Computed values

Compound, Symmetry, Case, Functional, Remark, Result
AsGa2Sb, "P3m1, No. 156", 2 + 2 superlattice, r²SCAN, -, mean atomic volume 25.8 Å^3/atom
ScSF, P4/nmm, -, PET-MAD-S 1.6 (machine-learned potential), -, mean atomic volume 13.8 Å^3/atom
AlCo2GaSc, "Cmme, No. 67", 2 + 2 superlattice, PBEsol, -, ΔHf -0.32 eV/atom
Co3Ni3Pt2, "Pmmn, No. 59", 2 + 2 superlattice, MACE-MPA-0 (machine-learned potential), -, ΔHf -0.08 eV/atom
Cs2BiSbTe4, Pm, 1 + 1 superlattice, PBEsol, doubtful, directional harmonic mean hole mass ⟨1/mh*⟩⁻¹ 1.056 m_0
Bi2InSn2Tl, "Pm, No. 6", 1 + 1 superlattice, PET-OMAD-S (machine-learned potential), -, ΔHf 0.02 eV/atom
NbNi, P4/mmm, -, PBEsol, -, electronic DOS in a window of about ±0.4 eV centered on the Fermi energy 0.890 states/eV per atom
CoGe6NiPdPt3, "Pm, No. 6", -, MACE-MPA-0 (machine-learned potential), -, compression modulus 137 GPa
F4KLa, "P4/mmm, No. 123", -, PBEsol, -, median optical transition energy 12.11 eV
zinc metastannate, -, "two-dimensional (2D) nanosheet, two layers, parallel, O over Zn", HSE12s, doubtful, E_vac − E_VBM 6.19 eV
AuGaHf, "F-43m, No. 216", -, LDA, -, directional harmonic mean hole mass ⟨1/mh*⟩⁻¹ 0.763 m_0
CGaZr3, "Cmcm, No. 63", -, SevenNet-0 (machine-learned potential), -, Debye temperature from elastic constants 292.3 K